Simulation summary

- GaRbCs2F6 (Fm-3m), (110) face, 6.5 Å thick layer: r2SCAN+rVV10+SOC EA 1.1 eV
- Cs2GeI4 (I4/mmm), (100) surface, 5.8 Å film: HSEsol EA 3.1 eV
- InAl3BAs5 (R3m), (11-20) surface, 7.9 Å film: LDA EA 4.4 eV
- PbB2O3F2 (P31m), sheet, 1 layer: PBEsol (remark: doubtful) EA 6.8 eV
- CsBC2F8 (P21/m), (010) face, 3.8 Å thick layer: r²SCAN EA 0.8 eV
- BiAlNi2Ti2 (I-42d), (110) face, 10.3 Å thick layer: HISS+SOC EA 3.8 eV
- ordered PtS1.5Se0.5 (C2/m), isolated sheet, 2L: HSEsol EA 4.6 eV
- NbVO4 (C2/c), (010) face, 10.0 Å thick layer: r2SCAN+D3(BJ)-ATM EA 4.8 eV
- ordered PbS0.5Se0.5 (Fmmm), (010) face, 15.0 Å thick layer: BEEF-vdW EA 3.8 eV
- CrRbCl3 (C2/c), (110) face, 12.0 Å thick layer: HSEsol (remark: not the ground state) EA 2.1 eV
- LaAt3 (Cmcm), isolated sheet, 1L: GAM EA 4.4 eV
- ordered Mg0.2Zn0.8Se0.8Te0.2 (Imm2), (010) face, 8.2 Å thick layer: PBEsol EA 3.8 eV
- SbAlTe3 (P21/m), (010) face, 4.0 Å thick layer: HSE12s EA 3.7 eV
- SrV2O6 (C2/c), (001) surface, 8.4 Å film: r²SCAN EA 3.8 eV
- LaInPo2 (Amm2), (110) surface, 9.7 Å film: vdW-DF EA 3.3 eV
- AlAgO2 (I-42d), (110) face, 10.5 Å thick layer: HISS EA 4.1 eV
- SrRbSb (P4/nmm), (101) face, 9.3 Å thick layer: rSCAN EA 1.7 eV
- PbS (P21/m), (010) face, 4.0 Å thick layer: r²SCAN (remark: doubtful) EA 2.9 eV; vs measured: PbS (Fm-3m): electron affinity = 4.6 eV (300 K)
- Ge3O4 (Pbam), (010) face, 20.9 Å thick layer: r2SCAN+rVV10 EA 4.0 eV
- CrK3H6 (Fm-3m), (110) face, 11.9 Å thick layer: HSE06 EA 1.4 eV
- SrO3 (Aea2), (100) face, 11.7 Å thick layer: r²SCAN EA 1.4 eV
- AsP (P21/m), isolated sheet, 3L: optB86b-vdW EA 4.6 eV
- InCuSrS3 (P21/m), (001) face, 8.1 Å thick layer: HSE06 EA 4.0 eV
- SnPtSc2 (P21/m), (010) face, 4.4 Å thick layer: r²SCAN EA 3.8 eV